formula & case & method & remark & reaction energy for chemisorption from the gas, with reaction at the surface (negative = exothermic) [eV] \\
\hline
NF3 adsorbed on hydroxylated wurtzite ZnO(0001), with 5.6 bridging OH per nm² & coverage 0.92 per nm², reacted: split into NO (with O from the surface, on O) and 3 × F (on Zn), 3 F-N bonds opened & HSE06-D3//r2SCAN+rVV10 & not checked against measurements; the slab has an unscreened polarization field; other products may be lower & -6.04 \\
BCl3 adsorbed on bare β-Si3N4(10-10) & coverage 0.76 per nm², reacted: split into BCl2 (on N) and Cl (on Si), 1 B-Cl bond opened & r2SCAN+rVV10 & not checked against measurements; other products may be lower & -4.50 \\
acetic acid adsorbed on GaN(0001), with H on three in four of the top Ga atoms & coverage 0.95 per nm², reacted: C2H5O2 (with H from the surface, on Ga) & r2SCAN+rVV10 & not checked against measurements; the slab has an unscreened polarization field; other products may be lower & -1.96 \\
SiMe3(NMe2) adsorbed on Ge(100)-(2×1), with one SH and one H on each dimer, and every SH on the same side of the row & coverage 0.78 per nm², reacted: SiC5H16N (with H from the surface, unbound) & rev-vdW-DF2//r2SCAN+rVV10 & not checked against measurements; other products may be lower & -0.77 \\
Ti(OiPr)4 adsorbed on hydroxylated rutile SnO2(110), with 4.7 terminal OH and 4.7 bridging OH per nm² & coverage 0.58 per nm², reacted: TiC12H29O4 (with H from the surface, on O) & HSE06-D3//r2SCAN+rVV10 & not checked against measurements; depends on the slab's thickness; other products may be lower & -1.83 \\
XeF2 adsorbed on Si(111), with one CH3 on each top Si atom & coverage 0.87 per nm², reacted: split into Xe (unbound), CH3F (with CH3 from the surface, unbound) and F (on Si), 2 Xe-F bonds opened & rev-vdW-DF2//r2SCAN+rVV10 & not checked against measurements; other products may be lower & -4.41 \\
SiH$_{2}$Cl$_{2}$ on the α-Al$_{2}$O$_{3}$(0001) facet, hydroxylated with 5.1 terminal and 5.1 bridging OH per nm² & coverage 0.73 per nm², reacted: split into SiOH3Cl (with OH from the surface, unbound) and Cl (on Al), 1 Si-Cl bond opened & rev-vdW-DF2//r2SCAN+rVV10 & not checked against measurements; other products may be lower & -1.12 \\
B$_{2}$H$_{6}$ adsorption complex on clean Ti(0001) & coverage 0.84 per nm², reacted: split into BH2 (on Ti), BH3 (on Ti) and H (on Ti), 3 B-H bonds opened & RPBE & the same calculation in r2SCAN+rVV10 missed its lab check; the slab's magnetism is unchecked & -3.66 \\